Formula	Space group	System	Functional	Calculated band gap Eg [eV]	experiment
TiVAlN	P-6m2	-	MS2	0.00	-
ordered CdS0.25Se0.75	R3m	-	DFT-LDA	0.40	-
In6GaPAs6	R3m	-	HSE	0.29	-
RhPd	P3m1	-	WC	0.00	-
Si2GeC	Cm	-	LAK	0.00	-
ZnRh2Ga	Fm-3m	-	r²SCAN	0.00	-
Au2Ni3Sn2	R-3m	-	HISS+SOC	0.00	-
RuRhAl	Cmcm	-	PBEsol+DMFT	0.00	-
SiH3I	Pmn21	at 1.5 GPa	DD-r2SCANH	5.35	-
Cd2Hg3STe4	Cm	-2.4% strain applied along the [010] axis	N12	0.00	-
PtNO2F6	Cmmm	under 2 GPa	TM	0.00	-
Li2ZnGeS4	I-42m	constrained to the Li2ZnGeSe4 lattice	TASK	2.84	unstrained Li2ZnGeS4 (α, orthorhombic): band gap 4.07 eV
Rh6CuNiAl4	I4/mmm	-2.25% equibiaxial strain in (100)	AM05	0.00	-
Mg2ZrO4	C2/m	-	RS-DDH	6.63	-
Cu2InGaO4	Pnnm	-	SCAN	0.90	-
Hf3Si2	P4/mbm	+0.5% equibiaxial strain in (001)	GGA-PBEsol	0.00	-